Calculated properties

Task: estimate the r2SCAN meta-GGA result for Ca2Al2Sn2O9 (Pbcn).
Answer: Pugh's ratio B/G 1.97, longitudinal speed of sound 6.93 km s⁻¹, transverse speed of sound 3.81 km s⁻¹, average sound velocity 4.25 km s⁻¹, Debye characteristic temperature 548 K and minimum phonon thermal conductivity 1.5 W/m-K

Task: estimate the r2SCAN meta-GGA result for Sc8P3Se4 (C2/m).
Answer: optical dielectric constant (real part, 633 nm) 1.6 and imaginary part of the dielectric constant at a wavelength of 633 nm 5.4

Q: What does r2SCAN meta-GGA give for HfNi9Sn2 (P4/mmm)?
A: The plasma frequency is 2.26 eV, the rms electron group velocity at EF is 2.75 ×10⁵ m/s, the ρλ is 30.8 ×10⁻¹⁶ Ω m², the min. plasma freq. is 2.12 eV, the max. plasma freq. is 2.33 eV and the resistivity scaling figure of merit ρλ for the best axis is 28.6 ×10⁻¹⁶ Ω m².

Q: What does r2SCAN meta-GGA give for Sc2Cu2Ga (Immm)?
A: The DOS(EF) is 0.69 per eV per atom.